First-principles data

According to HSE06, the neutral H interstitial in tetragonal BaCa4Zn (No. 123) (24-atom host supercell) has a density of electronic states g(E) within roughly 0.4 eV on either side of the Fermi level of 0.871 states/eV per atom.
According to r²SCAN, the (11-20) facet of trigonal RhPd (No. 156) (slab thickness = 9.5 Å) has a workfunction of 4.78 eV.
According to r²SCAN, cubic Be6CdHgS8 (No. 216) has a V/N of 17.0 Å3/atom.
According to r²SCAN, a neutral Ca-on-Bi antisite in CaIn2Bi (P4/mmm) (32-atom cell) has an avg. 1NN radial relaxation around the defect (+ outward, − inward) of -0.005 Å and a max. displacement of host atoms of 0.166 Å.
At the PBEsol level, orthorhombic Pb4CdTe5 (No. 71) shows a V/N of 32.2 Å3/atom.
At the PBEsol level, Si substituting for Ga (next to 1 N) in Ga3N2P (P3m1) (1 in 12) shows a substitution energy E_sub of -0.25 eV.
According to r²SCAN, the (11-20) facet of trigonal AgCu3Al2 (No. 156) (slab thickness = 6.9 Å) has an average nearest-neighbor distance ⟨dNN⟩ of 2.494 Å, a slab thickness between the outermost nuclei of 5.834 Å and a shortest nearest-neighbor distance of 2.431 Å.
According to PBEsol, Ru on the Al site in B2 RhAl (x_Ru = 3.12%) has a lattice parameter a of 2.975 Å, an average bond length at the dopant site (8 nearest neighbors) of 2.637 Å and a relative change in volume per atom of 0.315 %.
At the PET-MAD-S 1.6 (machine-learned potential) level, tetragonal SrCa2Ga2 (No. 139) shows a V/N of 30.9 Å3/atom.
According to HSEsol, the (110) surface of Mg2Nb2O7 (C2/m) (10.4 Å film) has a calculated min. direct gap of 4.856 eV.
According to r²SCAN, Nb substituting for Zr in C15 ZrMo2 (Fd-3m) (1 in 8) has a lattice parameter a of 7.578 Å, an average bond length at the dopant site (16 nearest neighbors) of 3.163 Å and a relative change in volume per atom of -0.736 %.
At the HSE06 level, hexagonal Sc2CS (No. 194) (remark: doubtful) shows a calculated energy gap of 0.43 eV.
According to PBEsol, the (100) facet of orthorhombic PbO2 (No. 62) (slab thickness = 8.1 Å) has an IP of 6.99 eV.
According to SevenNet-l3i5 (machine-learned potential), tetragonal AgCu2PSe4 (No. 121) has a V/N of 22.3 Å3/atom.
According to r²SCAN, Si on the Ge site in hexagonal La2Ni2GeAs (No. 187) (1-in-4 replacement) has a lattice parameter a of 4.138 Å, a unit cell dimension c of 8.432 Å, an average bond length at the dopant site (3 nearest neighbors) of 2.329 Å and a relative change in volume per atom of -0.355 %.
According to PBEsol, the (010) surface of Fe4Ni5 (Immm) (13.2 Å film) (remark: doubtful: a label or description may not fit the structure that was computed) has a workfunction of 4.32 eV.
According to LDA, the (11-20) facet of rhombohedral Mo2C (No. 166) (slab thickness = 5.9 Å) (remark: doubtful: it includes the strain energy of another functional's geometry) has a surface energy γ of 3.76 J/m2.
At the BLYP+D3(BJ) level, tetragonal Mg3Hg2Se5 (No. 119) shows a calculated energy gap of 0.84 eV.
At the PET-OMat-S (machine-learned potential) level, the (10-11) facet of rhombohedral CoPt4 (No. 166) (slab thickness = 4.7 Å) shows a surface energy γ of 1.74 J/m2.
At the PBEsol level, tetragonal SrB2C2 (No. 140) (remark: without LO-TO splitting) shows a highest optical phonon frequency at Γ of 1259 cm⁻¹.
At the vdW-DF-C09 level, tetragonal ScGeO (No. 129) (remark: doubtful: it includes the strain energy of another functional's geometry) shows a ΔHf of -2.31 eV atom⁻¹.
According to HSE06, a neutral Y-site vacancy in tetragonal Y2PdGa7 (No. 115) (30-atom host supercell) has a density of electronic states g(E) within roughly 0.4 eV on either side of the Fermi level of 0.249 states/eV per atom.
At the HSE06 level, Zr on the Ta site in hexagonal TaMnGe (No. 189) (1-in-9 replacement) shows a density of electronic states g(E) within roughly 0.4 eV on either side of the Fermi level of 0.327 states/eV per atom, a near-EF spin polarization of 25.19 %, a total spin magnetic moment of the cell of 27.99 μ_B and a maximum atom-resolved spin moment of 3.604 μ_B.
At the PBEsol level, Na on the Sr site in rhombohedral SrCa2Pt9 (No. 166) (1-in-4 replacement) (remark: doubtful) shows a substitution energy E_sub of 2.18 eV.